Calculated properties

a free-standing (10-10) film of 6 cation layers cut from wurtzite (P63mc) AlN, 2×1 cell, with 3 H2O taken up on each face per 31 Å² cell by r2SCAN on r2SCAN+rVV10 geometries (remark: not checked against measurements) => total energy minus the energies of bulk wurtzite (B4, P63mc) and isolated H2O at 0 K -279.8 meV per cation
unsupported (11-20) nanosheet of 10 cation layers taken from the wurtzite polymorph of ZnO (P6_3mc), adsorbate density 4 H2O/29 Å² on each face by LDA on r2SCAN+rVV10 geometries (remark: not checked against measurements) => total energy minus the energies of bulk wurtzite (B4, P63mc) and isolated H2O at 0 K -286.5 meV per cation